{"compound": "Pd4Pt2Ge3", "space_group": "Amm2, no. 38", "method": "r2SCAN", "remark": "doubtful: the cell and its end members may not have kept one structure", "energy of mixing from Pt2Ge and Pd2Ge in the P-62m structure [meV/atom]": -41.46}